Simulation summary

crystal & space group & system & functional & remark & substitution energy [eV] \\
\hline
Ga$_{3}$PAsSb & Pm & cadmium-for-gallium substitution (Cd$_{Ga}$) (site 6 of 6), site fraction 1/12 & r2SCAN meta-GGA & - & 0.89 \\
Ag5PO4Se & P4/nmm & Sb substituting for P, 1 in 4 & HSE06 hybrid DFT & doubtful: it includes the strain energy of another functional's geometry & 5.47 \\
LaScCu₄ & Cmmm, no. 65 & Co incorporated on the Cu sublattice, 1 out of 16 & optB88-vdW & doubtful: it includes the strain energy of another functional's geometry & 0.23 \\
ordered CdS$_{0.25}$Te$_{0.75}$ & Pmm2 & bromine-for-sulfur substitution (Br$_{S}$), site fraction 1/4 & PET-OMAD-S (machine-learned potential) & - & 0.01 \\
Pd$_{3}$Bi$_{2}$MnO$_{8}$ & P-1 & antimony-for-bismuth substitution (Sb$_{Bi}$), site fraction 1/4 & TM & doubtful: it includes the strain energy of another functional's geometry & 0.21 \\
CaTi$_{2}$O$_{4}$ & Cmcm & selenium-for-oxygen substitution (Se$_{O}$) (next to 2 Ca and 3 Ti), site fraction 1/24 & HSE06 hybrid DFT & - & 5.95 \\
CrB-type ScSi & Cmcm & Pb substituting for Sc, 1 in 14 & MACE-MPA-0 (machine-learned potential) & - & 3.35 \\
ordered Mg$_{0.25}$Hg$_{0.75}$Se & P-43m & bismuth-for-selenium substitution (Bi$_{Se}$), site fraction 1/16 & HSE06 hybrid DFT & doubtful: it includes the strain energy of another functional's geometry & 2.51 \\